When NiAg [R-3m] is calculated with r2SCAN, the D(E) averaged from about 0.2 eV below to about 0.2 eV above EF is 0.744 states/eV per atom, the mean carrier speed at the Fermi energy is 4.068 10⁵ m/s, the spin polarisation near the Fermi level is -60.68 % and the largest local spin magnetic moment μ_spin is 0.728 μ_B.

We ran PBEsol+U on scheelite-type ScVO4 [I41/a] (-1.5% biaxial strain in the (001) plane) and found that its E_strain is 5.567 meV atom⁻¹ and its mean biaxial stress (tension positive) is -5.548 GPa.

We ran PBEsol+SOC on B2 VRu [Pm-3m] and found that its D(E) averaged from about 0.4 eV below to about 0.4 eV above EF is 1.664 states/eV per atom.

We ran HSE12 on C1 Ga1 W2 [P6_3/mmc] (under 6 GPa pressure) and found that its D(E) averaged from about 0.2 eV below to about 0.2 eV above EF is 0.366 states/eV per atom.